First-principles data

| compound | system | method | remark | result |
|---|---|---|---|---|
| hydroxylated (1̄11) surface of monoclinic HfO₂ with 2.3 terminal and 2.3 bridging OH groups per nm² | surface Hf atom (bonded to 7 O, and to Cl of the adsorbate; 1.8 Å below the adsorbate-free surface's top heavy atom) beside intact adsorbed ZrCl4, adsorbate coverage of 0.76 per nm² | r2SCAN on r2SCAN+rVV10 geometries | at best metastable, as a reacted form is lower; a bond of the surface opens | Bader charge of Hf (ground state) 2.66 e; Bader charge of Hf (with the core hole, counting its charge) 2.80 e |
| gas-phase dissociative ionization e⁻ + In(CH2Ph)Cl2 → InCl2⁺ + CH2Ph + 2 e⁻ | - | B2GP-PLYP-D3(BJ)//ωB97X-D3(BJ) | not checked against measurements; spin-contaminated | thermochemical threshold energy at 0 K 10.45 eV |
| bare RuAl(110) | F atom (bonded to Si; one of 2 alike) of intact adsorbed SiF2, coverage 1.00 per nm² | RPBE ΔSCF on r2SCAN+rVV10 geometries | its lab check passed, but had no case like this | core-level F 1s binding energy (from the Fermi level, calibrated to one measured line) 684.89 eV |
| gaseous ZrMeCl | name: chloro(methyl)zirconium | ωB97M-V without VV10//ωB97X-D3(BJ) | a ground state's spin is unsure | dipole moment 2.84 D |